Compound  Symmetry  System  Functional  Remark  Result
Hf26Ru27Cu  Pm-3m  nonmagnetic calculation  r2SCAN  -  heat of formation -0.82 eV atom⁻¹
In2Zr6C3Se6  P6_3/m  -  r2SCAN  -  net spin moment 0.00 μ_B/atom
Sr3Nb4O12  Cmmm  -  r2SCAN  -  bulk modulus K 197 GPa
Ti3V3Ni16Si7  Fmm2  -  r2SCAN  -  largest atom-resolved magnetic moment 1.71 μ_B; saturation magnetization 0.06 T; magnitude of the spin polarisation P at the Fermi energy 4 %; energetic preference for ferromagnetism over the lowest-lying alternative ordering -42 meV per magnetic atom
Rb2SiSb2  Ibam  -  HSE06  -  calculated minimum direct energy gap 1.38 eV; calculated band gap including spin-orbit coupling 1.17 eV
W2O3(PO4)2  Pnma  -  r2SCAN+U  -  net spin moment 0.00 μ_B/atom
Sc3Hf2Sn3  P6_3/mcm  -  r2SCAN  -  heat of formation -0.61 eV atom⁻¹
Hf2Zr2TiC3N2  Cm  -  r2SCAN  -  density 9.06 g/cm³; energy relative to the most stable decomposition products 36 meV atom⁻¹; E_coh 7.54 eV atom⁻¹; density of states at the Fermi energy 0.23 per eV per atom
TlYTeSe  R-3m  -  HSE06  -  calculated minimum direct energy gap 2.19 eV; calculated band gap including spin-orbit coupling 1.24 eV
Mg16TcAs7N24  P1  -  r2SCANh  -  heat of formation -0.60 eV atom⁻¹
Ge18AsN23  Pm  -  HSE06  -  net spin moment 0.00 μ_B/atom
SrSnTe2  P-3m1  -  HSE06  -  calculated energy band gap 0.96 eV
CuMn14Se14At  I-4  -  r2SCAN  -  net spin moment 0.00 μ_B/atom
Mg2Cd3TeSe4  I-4m2  neutral Te vacancy  r2SCAN+rVV10  -  total magnetic moment change ΔM upon vacancy formation 0.00 μ_B
RuOF2  Cmmm  -  r2SCAN  -  largest atom-resolved magnetic moment 0.58 μ_B; saturation magnetization 0.00 T; energetic preference for ferromagnetism over the lowest-lying alternative ordering -56 meV per magnetic atom
La2InGe2  P4/mbm  (310) surface plane  r2SCAN  -  electron work function 3.26 eV
Mo3Ni11C2  Cmmm  (010) surface, no spin  r2SCAN  -  electron work function 5.21 eV
NaSr2(SO4)2(OH)  P3_121  -  r2SCAN  -  density 3.48 g/cm³; energy relative to the most stable decomposition products 47 meV atom⁻¹; E_coh 4.76 eV atom⁻¹
ordered Sr1.5Ca1.5Pb4S7  Pm  -  r2SCAN+rVV10  -  mean atomic volume 25.9 Å³/atom
SrHfO3  Pnma  (100) surface plane  the study of adsorption in HSE06+D4 (starting from r2SCAN's structures)  -  F adsorption energy (HSE06+D4) 0.25 eV
ordered Hf0.125Ti0.875N  Fm-3m  -  r2SCAN  -  density 6.64 g/cm³; energy relative to the most stable decomposition products 19 meV atom⁻¹; E_coh 6.76 eV atom⁻¹; density of states at the Fermi energy 0.43 per eV per atom
NaHf12Ru10Bi4  P4/mmm  -  r2SCAN  -  calculated energy band gap 0.00 eV
Na2Si3O7  Cmc2_1  -  r2SCAN  -  mean atomic volume 13.8 Å³/atom
DyScS3  Pnma  -  HSE06  4f levels left out  calculated energy band gap 2.70 eV